Within MACE-MPA-0 (machine-learned potential), monoclinic Bi2ZrWO8 (space group C2, #5) (-2.4% biaxial strain in the (010) plane) is found to have a total energy per atom referenced to zero strain of 12.48 meV/atom and an average in-plane normal stress (+ tensile, − compressive) of -6.061 GPa.

Within PBEsol, orthorhombic FeCoB (space group Ima2, #46) is found to have an average volume per atom of 8.5 Å³/atom.

cubic boron monoarsenide (space group F-43m, #216) (-2.4% biaxial strain in the (001) plane, other dimensions held) was studied in PBE, where its mean distance to the closest neighbouring atom equals 2.054 Å, its shortest center-to-vertex distance in the B coordination polyhedron equals 2.054 Å and its maximum distance from B to its first-shell neighbors equals 2.054 Å.

cubic MgTlH3 (space group Pm-3m, #221) (+3% biaxial strain in the (110) plane, other dimensions held) was studied in HSE06@PBE, where its computed minimum direct energy gap equals 3.778 eV.